According to r²SCAN, WS3 (tungsten trisulfide) (space group No. 221) ((001) biaxial strain, ε = +3%) (remark: doubtful) has a strain energy Es of 30.64 meV per atom. At the PBEsol level, SiGe5N8 (space group No. 6) (under uniaxial strain of +1.5% in the [001] direction) shows a strain energy Es of 1.894 meV per atom and a uniaxial stress (tension positive) of 3.383 GPa.